First-principles data

Task: estimate the r2SCAN+rVV10 result for P₃Cl₁₄Br in I4/m, tetragonal (remark: doubtful: it includes the strain energy of another functional's geometry).
Answer: energy of formation -0.80 eV/atom

Q: What does TM give for La6TiNbBi10 in P-31m (remark: doubtful: it includes the strain energy of another functional's geometry)?
A: The energy of formation is -0.83 eV/atom.

Q: What does AM05 give for Pt3CuNi4 in Pmm2 (remark: doubtful: it includes the strain energy of another functional's geometry)?
A: The energy of formation is -0.03 eV/atom.

Q: What does PET-OMat-S (machine-learned potential) give for Sn₂AuCu₄Ag in Pmm2, orthorhombic?
A: The energy of formation is 0.00 eV/atom.